First-principles data

Crystal & Symmetry & Case & Theory & Remark & Result \\
\hline
orthorhombic ordered In$_{0.5}$Ga$_{2.5}$Sb$_{1.5}$As$_{0.5}$Bi & Pmm2, orthorhombic & - & DFT-r2SCAN & - & density of electronic states g(E) within roughly 0.4 eV on either side of the Fermi level 0.043 states/eV per atom; formation energy referenced to the Pmm2 phases of InGa$_5$Sb$_3$As$_3$ and InGa$_5$Sb$_3$Bi$_3$ 6.869 meV/atom \\
hexagonal Ba$_5$Ga$_2$Al$_3$Sn & P$\bar{6}$m2, hexagonal & Cu$_{Ga}$ center, 1 in 6 & HISS & - & density of electronic states g(E) within roughly 0.4 eV on either side of the Fermi level 0.280 states/eV per atom \\
YPt2Ge & P63/mmc & Ni substituting for Pt, 1 in 16 & rev-vdW-DF2 & - & density of electronic states g(E) within roughly 0.4 eV on either side of the Fermi level 0.417 states/eV per atom \\
tetragonal ordered Zr$_{0.5}$Ti$_{0.5}$CoNiZn & P$\bar{4}$m2, tetragonal & - & DFT-PBEsol & - & density of electronic states g(E) within roughly 0.4 eV on either side of the Fermi level 0.617 states/eV per atom \\
AgZn5 & P-62m & - & DFT (LDA) & - & density of electronic states g(E) within roughly 0.4 eV on either side of the Fermi level 0.191 states/eV per atom \\
W2V4O11N & Cm & - & BLYP+U & - & density of electronic states g(E) within roughly 0.4 eV on either side of the Fermi level 0.217 states/eV per atom; spin polarization around the Fermi energy 96.08 %; highest spin moment of any atom 1.818 μB \\
orthorhombic Ca$_5$Zn$_2$Al & Fmmm, orthorhombic & - & DFT-r2SCAN & - & density of electronic states g(E) within roughly 0.4 eV on either side of the Fermi level 0.745 states/eV per atom \\
monoclinic ordered Ge$_{3.5}$Si$_{1.5}$C$_3$ & Cm, monoclinic & P$_{C}$ center (site 1 of 6), 16.7% P & GFN1-xTB (tight binding) & - & density of electronic states g(E) within roughly 0.4 eV on either side of the Fermi level 0.206 states/eV per atom \\
BaIr2O6 & P-31m & neutral O vacancy, 27-atom cell & DFT-r2SCAN & - & density of electronic states g(E) within roughly 0.4 eV on either side of the Fermi level 0.508 states/eV per atom \\
Ga2Al4N3As3 & P3m1 & Si substituting for As (next to 1 Al and 3 Ga), 1 in 9 & DFT-PBEsol & - & density of electronic states g(E) within roughly 0.4 eV on either side of the Fermi level 0.131 states/eV per atom \\
Ba2CuGa7 & Cmm2 & Al substituting for Ga (site 2 of 5), 1 in 21 & DFT-r2SCAN & doubtful & density of electronic states g(E) within roughly 0.4 eV on either side of the Fermi level 0.331 states/eV per atom \\
rhombohedral Mo$_7$Cr & R$\bar{3}$m, rhombohedral & - & HSE03 & - & density of electronic states g(E) within roughly 0.4 eV on either side of the Fermi level 0.530 states/eV per atom \\
orthorhombic Sc$_5$Rh$_6$Ga & Immm, orthorhombic & V$_{Sc}$ (q = 0) center (site 3 of 3), 24-atom cell & TPSS & - & density of electronic states g(E) within roughly 0.4 eV on either side of the Fermi level 0.344 states/eV per atom \\
monoclinic Sb$_8$Te$_3$ & C2/m, monoclinic & Sb$_{i}$ (q = 0) center, 33-atom cell & r²SCAN+D4 & - & density of electronic states g(E) within roughly 0.4 eV on either side of the Fermi level 0.282 states/eV per atom \\
tetragonal Hf$_3$Zr$_2$VN$_6$ & P4mm, tetragonal & Va$_{Hf}$ (q = 0) center (site 3 of 3), 48-atom cell & DFT-r2SCAN & not the ground state; doubtful & density of electronic states g(E) within roughly 0.4 eV on either side of the Fermi level 0.311 states/eV per atom; spin polarization around the Fermi energy 26.60 %; total spin magnetic moment of the cell 8.759 μB; highest spin moment of any atom 1.902 μB \\
orthorhombic CaCu$_2$O$_3$ & Pmmn, orthorhombic & Sc$_{Cu}$ center, 6.25% Sc & DFT-HSE06 & doubtful: it relaxed to a cell whose proportions differ from the given one's by over 8% & density of electronic states g(E) within roughly 0.4 eV on either side of the Fermi level 0.171 states/eV per atom \\
hexagonal MgYCu & P$\bar{6}$2m, hexagonal & - & DFT-r2SCAN & - & density of electronic states g(E) within roughly 0.4 eV on either side of the Fermi level 0.796 states/eV per atom; G$_{VRH}$ 22.82 GPa; polycrystalline Young's modulus (Hill) 61.11 GPa; elastic tensor component C$_{11}$ 88.65 GPa; elastic tensor component C$_{12}$ 43.50 GPa; elastic tensor component C$_{13}$ 57.30 GPa \\
cubic VMnRuCo & F$\bar{4}$3m, cubic & - & DFT-PBEsol & - & density of electronic states g(E) within roughly 0.4 eV on either side of the Fermi level 0.860 states/eV per atom; spin polarization around the Fermi energy 38.14 %; highest spin moment of any atom 3.081 μB \\
tetragonal TaMo$_4$ & I4/mmm, tetragonal & Mn$_{Mo}$ center (8-fold site), 1 in 20 & BEEF-vdW & - & density of electronic states g(E) within roughly 0.4 eV on either side of the Fermi level 0.592 states/eV per atom; spin polarization around the Fermi energy 15.40 %; total spin magnetic moment of the cell 1.587 μB; highest spin moment of any atom 2.255 μB \\
HfPdAgAl & F-43m & Ge substituting for Al, 1 in 8 & DFT-HSE06 & - & density of electronic states g(E) within roughly 0.4 eV on either side of the Fermi level 0.281 states/eV per atom \\
2H-TaSe$_2$ & - & C$_{Se}$ center, 1 in 16 & DFT (LDA) & doubtful: the cells may differ in a second way, such as a distortion that only some of them made, so their differences needn't come from the stated change & density of electronic states g(E) within roughly 0.4 eV on either side of the Fermi level 0.496 states/eV per atom \\
hexagonal SrIn$_5$ & P6/mmm, hexagonal & O$_{i}$ (q = 0) center, 36-atom cell & BEEF-vdW & doubtful & density of electronic states g(E) within roughly 0.4 eV on either side of the Fermi level 0.497 states/eV per atom \\
CaPt4Ga6 & P-6m2 & Ag substituting for Pt (10-fold site), 1 in 12 & r²SCAN+rVV10 & - & density of electronic states g(E) within roughly 0.4 eV on either side of the Fermi level 0.335 states/eV per atom \\
W3GeSi5 & Fmm2 & In substituting for Si (next to 1 Ge, 4 Si and 5 W), 1 in 15 & DFT-PBEsol & - & density of electronic states g(E) within roughly 0.4 eV on either side of the Fermi level 0.211 states/eV per atom \\
nine-layer rhombohedral BaRuO$_3$ & - & - & SCAN+rVV10 & - & density of electronic states g(E) within roughly 0.4 eV on either side of the Fermi level 0.585 states/eV per atom \\
rhombohedral Nb$_7$Rh & R$\bar{3}$m, rhombohedral & V$_{Nb}$ (q = 0) center (site 1 of 3), 32-atom cell & DFT-r2SCAN & - & density of electronic states g(E) within roughly 0.4 eV on either side of the Fermi level 0.931 states/eV per atom \\
tetragonal BaPt$_2$Al$_2$ & I4/mmm, tetragonal & Pd$_{Pt}$ center, 25% Pd & DFT-HSE06 & - & density of electronic states g(E) within roughly 0.4 eV on either side of the Fermi level 0.409 states/eV per atom \\
tetragonal ZrIr$_2$ & I4$_1$/amd, tetragonal & - & DFT-r2SCAN & - & density of electronic states g(E) within roughly 0.4 eV on either side of the Fermi level 0.571 states/eV per atom \\
tetragonal PtPdSi & P4/nmm, tetragonal & Ga$_{Si}$ center, 1 in 8 & r²SCAN+SOC & - & density of electronic states g(E) within roughly 0.4 eV on either side of the Fermi level 0.147 states/eV per atom \\
Pt2Cu3Al4 & P2/m & - & DFT (LDA) & - & density of electronic states g(E) within roughly 0.4 eV on either side of the Fermi level 0.355 states/eV per atom \\
A15 Mo3Ge & Pm-3n & - & DFT (LDA) & - & density of electronic states g(E) within roughly 0.4 eV on either side of the Fermi level 0.510 states/eV per atom \\
L21 HfPd$_2$Sn & - & - & DFT-PBEsol & - & density of electronic states g(E) within roughly 0.4 eV on either side of the Fermi level 0.407 states/eV per atom \\